{"formula": "MnFe₂Co₆Si₃", "sg": "I4/mmm", "case": "neutral manganese antisite on the cobalt site (next to 2 Fe, 2 Mn and 4 Si), supercell of 24 atoms", "xc": "PBE", "density of states within about 0.4 eV of the Fermi level [states/eV per atom]": 0.563, "spin polarisation near the Fermi level [%]": -3.59, "net spin moment of the cell [μB]": 31.26, "largest spin moment on one atom [μB]": 2.941}
{"formula": "KBBF (KBe₂BO₃F₂)", "case": "substitutional germanium on the boron site, 1 out of 4", "xc": "RPBE", "net spin moment of the cell [μB]": 1, "largest spin moment on one atom [μB]": 0.205}